{"compound": "Ni3Au2Sn2", "space_group": "R-3m", "method": "r²SCAN", "minimum nickel–tin bond distance d_min [angstrom]": 2.50, "minimum nickel–gold bond distance d_min [angstrom]": 2.70}
{"compound": "Ba4PI3", "space_group": "Cmmm", "method": "r2SCAN+rVV10", "minimum barium–phosphorus bond distance d_min [angstrom]": 3.15, "minimum barium–iodine bond distance d_min [angstrom]": 3.45}
{"compound": "NaPb2RhO6", "space_group": "R3", "method": "r²SCAN", "minimum rhodium–oxygen bond distance d_min [angstrom]": 1.97, "minimum lead–oxygen bond distance d_min [angstrom]": 2.18, "minimum sodium–oxygen bond distance d_min [angstrom]": 2.24}
{"compound": "metaarsenious acid", "space_group": "Pna2_1", "method": "r2SCAN+rVV10", "minimum hydrogen–oxygen bond distance d_min [angstrom]": 0.99, "minimum arsenic–oxygen bond distance d_min [angstrom]": 1.79}
{"compound": "Fr3AgF6", "space_group": "C2/m", "method": "r²SCAN", "minimum silver–fluorine bond distance d_min [angstrom]": 2.09, "minimum francium–fluorine bond distance d_min [angstrom]": 2.90}
{"compound": "NaCd2PuO6", "space_group": "R3", "method": "r2SCAN+U", "minimum plutonium–oxygen bond distance d_min [angstrom]": 2.00, "minimum cadmium–oxygen bond distance d_min [angstrom]": 2.22, "minimum sodium–oxygen bond distance d_min [angstrom]": 2.28}
{"compound": "ordered Cs0.75K0.25Se", "space_group": "Immm", "method": "r2SCAN+rVV10", "distance between nearest selenium atoms [angstrom]": 2.39, "minimum potassium–selenium bond distance d_min [angstrom]": 3.16, "minimum cesium–selenium bond distance d_min [angstrom]": 3.61}
{"compound": "AcCuZr2N4", "space_group": "Cmcm", "method": "r²SCAN", "minimum copper–nitrogen bond distance d_min [angstrom]": 1.98, "minimum zirconium–nitrogen bond distance d_min [angstrom]": 2.14, "minimum actinium–nitrogen bond distance d_min [angstrom]": 2.51}
{"compound": "La6Bi3TeSe2", "space_group": "C2/m", "method": "r2SCAN+rVV10", "minimum lanthanum–selenium bond distance d_min [angstrom]": 3.11, "minimum lanthanum–bismuth bond distance d_min [angstrom]": 3.20, "minimum lanthanum–tellurium bond distance d_min [angstrom]": 3.22}
{"compound": "Ca2Pt4Ge3P", "space_group": "P-4m2", "method": "r²SCAN", "minimum platinum–germanium bond distance d_min [angstrom]": 2.46, "minimum platinum–phosphorus bond distance d_min [angstrom]": 2.46, "minimum calcium–germanium bond distance d_min [angstrom]": 3.21}
{"compound": "Ti3V3Ga2", "space_group": "Pmm2", "method": "r²SCAN", "distance between nearest vanadium atoms [angstrom]": 2.46, "distance between nearest titanium atoms [angstrom]": 2.47, "minimum titanium–vanadium bond distance d_min [angstrom]": 2.48, "minimum titanium–gallium bond distance d_min [angstrom]": 2.74, "minimum vanadium–gallium bond distance d_min [angstrom]": 2.75}
{"compound": "RbPaCl5", "space_group": "C2/c", "method": "r2SCAN+rVV10", "minimum protactinium–chlorine bond distance d_min [angstrom]": 2.58, "minimum rubidium–chlorine bond distance d_min [angstrom]": 3.26}